DFT results

Q: What does RPBE//rev-vdW-DF2 give for the elementary step AlHBr₂* + * → AlHBr* + Br* on Mo(110) (remark: the saddle is mainly another motion than the bond's breaking)?
A: The forward activation barrier from the adsorbed reactant is 0.08 eV and the apparent activation barrier, referenced to the gas-phase reactant is -1.88 eV.

Q: What does r²SCAN+rVV10//rev-vdW-DF2 give for Al(CH₂CHCH₂)(C₂H₅)₂(a) → Al(C₂H₅)₂(a) + CH₂CHCH₂(a), RhAl(110), Al/Rh termination (remark: the same calculation in rev-vdW-DF2 missed its lab check)?
A: The forward activation barrier from the adsorbed reactant is 0.20 eV and the apparent activation barrier, referenced to the gas-phase reactant is -2.48 eV.

Task: estimate the optB88-vdW//rev-vdW-DF2 result for the reaction Ti(N(CH3)2)2* → Ti(CH3NCH2)(N(CH3)2)* + H* on N/Ti-terminated TiN(100) (remark: the same calculation in rev-vdW-DF2 missed its lab check; the barrier may be too low, as DFT didn't follow the whole path; the top lies below the separated reactants or products).
Answer: forward activation barrier from the adsorbed reactant 0.46 eV

Q: What does optB88-vdW//rev-vdW-DF2 give for CH₂C(O)CHCCHC(ads) → CCHCCHCO(ads) + CH₂(ads) on Ir(111) (remark: the same calculation in rev-vdW-DF2 missed its lab check)?
A: The forward activation barrier from the adsorbed reactant is 1.23 eV.

Q: What does rev-vdW-DF2 give for the reaction NH3* → NH2* + H* on Ru(0001) precovered with 1.3 dmbd per nm² (1.59 nm² cell, dmbd: 2,3-dimethylbutadiene) (remark: this method missed its lab check on clean surfaces' barriers)?
A: The forward activation barrier from the adsorbed reactant is 1.19 eV and the reverse reaction barrier with respect to separately adsorbed products is 1.39 eV.

Q: What does r²SCAN+rVV10//rev-vdW-DF2 give for the reaction Ru(cyclo[CCHCHCHCHCH])* → Ru* + cyclo[CCHCHCHCHCH]* on Ru/Si-terminated CsCl-type RuSi(110) (remark: the same calculation in rev-vdW-DF2 missed its lab check)?
A: The forward activation barrier from the adsorbed reactant is 1.39 eV.

Task: estimate the r²SCAN+rVV10//rev-vdW-DF2 result for the reaction AlH2(Cp)* → AlH2* + (Cp)* on Al/Co-terminated CoAl(110) (remark: the same calculation in rev-vdW-DF2 missed its lab check; the energy of spin polarization is rev-vdW-DF2's; the program warned about an electronic state; the slab's lower magnetic state isn't used).
Answer: forward activation barrier from the adsorbed reactant 0.74 eV and apparent activation barrier, referenced to the gas-phase reactant -3.80 eV

Q: What does rev-vdW-DF2 give for the decomposition of adsorbed SiIN(C(CH₃)(NCH(CH₃)₂))(CH(CH₃)₂) to adsorbed SiN(C(CH₃)(NCH(CH₃)₂))(CH(CH₃)₂) and an adsorbed iodine atom on the silicon-terminated (111) surface of CoSi₂ (remark: this method missed its lab check)?
A: The forward activation barrier from the adsorbed reactant is 0.75 eV.

Task: estimate the r²SCAN+rVV10//rev-vdW-DF2 result for cyclo[CCCH₂CHCHCHCHCH]* → CH₂CHCHCHCHCHCC* on Cu(111) (remark: the same calculation in rev-vdW-DF2 missed its lab check).
Answer: forward activation barrier from the adsorbed reactant 0.97 eV

Q: What does RPBE//rev-vdW-DF2 give for chlorine loss from adsorbed SiBr₂Cl₂ (SiBr₂Cl₂* → SiBr₂Cl* + Cl*) on the Mo/Si-terminated (110) slab of tetragonal MoSi₂ (remark: the barrier may be too low, as DFT didn't follow the whole path)?
A: The forward activation barrier from the adsorbed reactant is 0.34 eV and the apparent activation barrier, referenced to the gas-phase reactant is -0.42 eV.

Q: What does RPBE//rev-vdW-DF2 give for the reaction CHCHCCHCH* → CHCHC* + C2H2* on Al-terminated θ-CuAl2(001) (remark: a much lower path may exist)?
A: The forward activation barrier from the adsorbed reactant is 1.64 eV.

Task: estimate the RPBE//rev-vdW-DF2 result for CH₃CH(CH₃)NC(CH₃)NC(CH₂)CH₃* → CH₃CH(CH₃)NC(CH₃)NC(CH)CH₃* + H* on Al/Ni-terminated NiAl(110).
Answer: forward activation barrier from the adsorbed reactant 0.84 eV